Calculated properties

formula  space group  system  theory  calculated band gap [eV]  experimental value
L10 PdPt  -  -  AM05  0.00  -
ordered GaAs$_{0.5}$Sb$_{0.5}$  P3m1, #156  (11$\bar{2}$0) slab, 10.6 Å thick film  r²SCAN  1.10  bulk GaAs0.5Sb0.5 (alloy, F-43m): band gap = 0.81 eV
Ni$_2$ZnCu  Fm$\bar{3}$m, #225  -  PBE  0.00  -
K$_2$MgCl$_4$  I4/mmm, #139  (100) slab, 9.8 Å thick film  HSE06@PBE  5.88  -
W$_2$MoS$_5$Se  Cm, #8  2D sheet, layer count 2  PBE  1.26  -
Au  -  (311) surface slab, roughly 12 Å in thickness, outermost Au sites occupied by Fe  PBE  0.00  -
PtS$_2$  -  2D sheet  HSE06@PBE  2.63  -
cubic ZnTe  -  -  HSE06@PBE  2.23  band gap = 2.26 eV (bulk)